Computed values

| Formula | Space group | Case | Theory | Remark | Top optical phonon [cm⁻¹] |
|---|---|---|---|---|---|
| In5Al2As4P3 | R3m | +2.25% shear strain between [1-100] and [0001] | PET-MAD-S 1.6 (machine-learned potential) | without LO-TO splitting | 429 |